Calculated properties

- AlPt4Si3Sr2 in C222, barium at the strontium position (Ba_Sr), 1/6 substitution: r²SCAN energy of substitution 0.64 eV
- SrPb2Te3 in C2/m, In substituting for Pb, 1 in 10: r²SCAN energy of substitution 0.71 eV